DFT results

Q: What does rev-vdW-DF2 give for the reaction CHC* → C2* + H* on Rh(111) (remark: this method missed its lab check)?
A: The activation barrier from the adsorbed reactant is 1.32 eV.

Task: estimate the r²SCAN+rVV10 result for the reaction Si-N + H2O → Si-OH + H-N of one molecule with one Si-N bond in Si-rich hydrogenated amorphous silicon nitride (a-SiN:H, 13 at.% H, Si52N56H16 supercell) (at one 1.73 Å bond picked as typical, with the attacked Si bonded to 1 H, 2 N and 1 Si, and the leaving N to 3 Si at angles of 108° and 127° to the bond) (remark: barely checked against measurements; the glass is a bond-switching model; probably about 0.2 eV too low, to judge by coupled cluster on molecules; the attacked bond doesn't fully break).
Answer: transition-state energy (relative to the free gas and the empty glass) 1.30 eV